DFT results

MACE-MPA-0 (machine-learned potential) predicts that HfZrWN3 (space group P3m1) (remark: without LO-TO splitting) has a top zone-centre optical mode of 477 cm-1.

GFN1-xTB (tight binding) gives Ga6PAs5 (space group P3m1) (remark: without LO-TO splitting) a top zone-centre optical mode of 316 cm-1.

r²SCAN gives L10 FePd (pressure: 5 GPa) (remark: without LO-TO splitting) a top zone-centre optical mode of 263 cm-1.

SevenNet-0 (machine-learned potential) gives Pb2TiRuO6 (space group I4/m) (remark: without LO-TO splitting) a top zone-centre optical mode of 698 cm-1.

GGA-PBEsol gives LiBiCl6 (space group R-3) (+1% uniaxial strain along [0001]) (remark: without LO-TO splitting) a top zone-centre optical mode of 267 cm-1.

MACE-MPA-0 (machine-learned potential) gives SrCaMn2O6 (space group Fm-3m) (remark: not the ground state; without LO-TO splitting) a top zone-centre optical mode of 548 cm-1.

PET-OMat-S (machine-learned potential) predicts that monoclinic ordered Cs0.5K0.5Cr2As2 (space group C2/m) (remark: without LO-TO splitting) has a top zone-centre optical mode of 338 cm-1.

EAM (force field) predicts that cubic Pd3Au (space group Pm-3m) (in the unit cell of Cu3Au) (remark: without LO-TO splitting) has a top zone-centre optical mode of 261 cm-1.